TPSS run on GeTi2O6 (space group C222) finished: calculated energy gap = 3.85 eV